First-principles data

Task: estimate the ωB97M-V/SMD//B3LYP-D4 result for the aqueous-phase hydrolysis of the In-O linkage by water in the In(OH)2(H2O)-OIn(OH)2(H2O) cluster representing In2O3 (microsolvated by 3 additional waters, hydrolysis in pure water) (remark: this method missed its lab check; the metal has fewer neighbors than in many solids, so may react far more easily than its film; the metal may hold too few waters; ωB97M-V's barriers on metals are below measured ones; forms with a further bridge, which can be much lower, were left out).
Answer: largest free energy barrier at 25 °C measured from the reactants or any preceding minimum 41.7 kJ mol⁻¹ and log10(k_Eyring/s⁻¹) per bond at 25 °C in pure water 5.5

Q: What does ωB97M-V/C-PCM//B3LYP-D4 give for the aqueous cleavage of the Si-O bond of Si(CH=CH2)(OH)2-OSiH3 (a cluster model of a low-k film or a silane's monolayer) by HF with H3O⁺ (1 M pre-complexed etchant, +3 explicit H2O, associative route, alternative to the lowest route found) (remark: this method missed its lab check)?
A: The largest free energy barrier at 25 °C measured from the reactants or any preceding minimum is 70.9 kJ mol⁻¹.

Task: estimate the ωB97M-V/C-PCM//B3LYP-D4 result for the aqueous cleavage of the In-P bond of In(OH)2(H2O)-PH2 (a cluster model of InP) by OH⁻ (3 further explicit waters, etchant at 1 mol/L, an alternative to the lowest path found, hydrolysis) (remark: this method missed its lab check; the metal has fewer neighbors than in many solids, so may react far more easily than its film; the metal may hold too few waters; ωB97M-V's barriers on metals are below measured ones).
Answer: largest free energy barrier at 25 °C measured from the reactants or any preceding minimum 136.7 kJ mol⁻¹

Task: estimate the PBE0-D3(BJ)/SMD//B3LYP-D4 result for the aqueous cleavage of the Si-O bond of Si(OH)-O at a corner of the cage Si4O6, whose other corners bear H (a cluster model of SiO2) by HF (3 further explicit waters, etchant at 1 mol/L, associative path) (remark: this method missed its lab check).
Answer: largest free energy barrier at 25 °C measured from the reactants or any preceding minimum 44.6 kJ mol⁻¹ and log10(k_Eyring/s⁻¹) per bond at 25 °C with 1 mol/L etchant 5.0

Task: estimate the PBE0-D3(BJ)/SMD//B3LYP-D4 result for the aqueous-phase hydrolysis of the In-Sb linkage by water in the InCl2(H2O)-SbH2 cluster representing InSb (microsolvated by 3 additional waters, hydrolysis in pure water) (remark: this method missed its lab check; the metal has fewer neighbors than in many solids, so may react far more easily than its film; the metal may hold too few waters; ωB97M-V's barriers on metals are below measured ones).
Answer: largest free energy barrier at 25 °C measured from the reactants or any preceding minimum 113.8 kJ mol⁻¹ and log10(k_Eyring/s⁻¹) per bond at 25 °C in pure water -7.1

Task: estimate the LC-ωPBE-D3(BJ)/SMD//B3LYP-D4 result for Ge–Ge oxidation in GeH(GeH3)F–GeH3 (Ge cluster model) by CH3CO3H(aq) (alternative to the lowest reaction path found, via single-step oxidation, 3 extra explicit waters, c(etchant) = 1 mol/L) (remark: this method missed its lab check; ωB97M-V's barriers for Ge and SiGe are far above those from measured etch rates).
Answer: largest free energy barrier at 25 °C measured from the reactants or any preceding minimum 146.9 kJ mol⁻¹

Q: What does ωB97M-V/SMD//B3LYP-D4 give for Ga-O bond breaking by HF2⁻(aq) in Ga2O3 modeled as a Ga(OH)F(H2O)-OGa(OH)2(H2O) cluster (3 additional explicit waters, etchant concentration 1 mol/L, via initial coordination of the entering group to the metal) (remark: this method missed its lab check; the metal has fewer neighbors than in many solids, so may react far more easily than its film; the metal may hold too few waters; ωB97M-V's barriers on metals are below measured ones; forms with a further bridge, which can be much lower, were left out)?
A: The largest free energy barrier at 25 °C measured from the reactants or any preceding minimum is 37.8 kJ mol⁻¹ and the log10(k_Eyring/s⁻¹) per bond at 25 °C with 1 mol/L etchant is 6.2.

Q: What does r2SCAN-D4/SMD//B3LYP-D4 give for acid hydrolysis of the Si–N bond in the silicon nitride cluster model SiF3-NH2 by H3O⁺ in aqueous solution (extra explicit waters: 3, etchant: 1 M, mechanism: associative) (remark: this method missed its lab check; probably too high, as the hydronium must stay beside the bond; ωB97M-V's Si-N barriers are far below those from measured etch rates)?
A: The Gibbs free energy of activation ΔG‡ at 25 °C for the greatest climb from the reactants or any previously reached minimum (whether or not on the path) is 57.5 kJ mol⁻¹ and the log10(k_Eyring/s⁻¹) per bond at 25 °C with 1 mol/L etchant is 2.7.